{"compound": "MnP-type VAs(001)", "space_group": "Pnma", "method": "r²SCAN", "E_vac − EF [eV]": 4.76}
{"compound": "Ca₃Ag₂Al₇ intermetallic", "space_group": "R-3m", "system": "(10-11) slab", "method": "r²SCAN", "E_vac − EF [eV]": 3.06}
{"compound": "Hf2NbMn8Al", "space_group": "P3m1", "system": "(11-20) surface", "method": "r²SCAN", "E_vac − EF [eV]": 3.90}
{"compound": "MoZn7", "space_group": "Fm-3m", "system": "(100) surface", "method": "PBEsol", "E_vac − EF [eV]": 4.33}
{"compound": "hafnium nitride Hf₅N₄", "space_group": "I4/m", "system": "(001) slab", "method": "r²SCAN", "E_vac − EF [eV]": 2.69}
{"compound": "AlB2-type LuB₂(10-11)", "space_group": "P6/mmm", "method": "r²SCAN", "E_vac − EF [eV]": 3.56}
{"compound": "Zr₅Sn₃ intermetallic", "space_group": "P6₃/mcm", "system": "(10-10) slab", "method": "LDA", "E_vac − EF [eV]": 4.54}
{"compound": "HfPd₃ intermetallic", "space_group": "Pm-3m", "system": "(211) slab", "method": "r²SCAN", "E_vac − EF [eV]": 4.40}
{"compound": "titanium tin oxide Ti₅Sn₃O", "space_group": "P6₃/mcm", "system": "(0001) slab", "method": "r²SCAN", "E_vac − EF [eV]": 3.41}
{"compound": "Sc₂PdGa₈ intermetallic", "space_group": "P4/mmm", "system": "(113) slab", "method": "r²SCAN", "E_vac − EF [eV]": 4.41}
{"compound": "Sc5GeTe5", "space_group": "C2/m", "system": "(010) surface", "method": "r²SCAN+rVV10", "E_vac − EF [eV]": 4.02}
{"compound": "Rh5Al2As", "space_group": "Pbam", "system": "(041) surface", "method": "r²SCAN", "E_vac − EF [eV]": 4.81}